Formula  Symmetry  System  Theory  Remark  Result
ScBSb2  Amm2  -  r2SCAN meta-GGA  -  density of states within about 0.4 eV of the Fermi level 0.458 states/eV per atom
ordered Hf0.125Zr0.5Ti0.375Si  Pm  -  LAK  -  density of states within about 0.4 eV of the Fermi level 0.310 states/eV per atom
CrNbS2O10  P4  +3% [100] uniaxial strain  r2SCAN meta-GGA  doubtful: the cells may be in different spin or electronic states, so their differences needn't come from the stated change  density of states within about 0.4 eV of the Fermi level 0.216 states/eV per atom; spin polarisation near the Fermi level 92.26 %; largest spin moment on one atom 2.536 μB
VSi3C4  P3m1  same cell size and shape as TaSi3C4  DFT (PBEsol)  -  density of states within about 0.4 eV of the Fermi level 0.220 states/eV per atom